First-principles data

Crystal  Space group  Case  Functional  Remark  Ionization potential [eV]
monoclinic PtSSe  Pm  2D form, 2L  TM  -  5.39
monoclinic wolframite-type WCuO₄ (001) surface  P2/c  7.5 Å thin film  HSE06  not the ground state  9.07
rhombohedral TlCaSCl  R3m  2D form, 2L  HSE06  doubtful  7.56
AuKBr₃  -  thin film exposing the (100) face, approximately 11 Å thick, indexed in the ordered unit cell, with Cl on the outermost Br sites  BLYP+D3(BJ)  -  5.24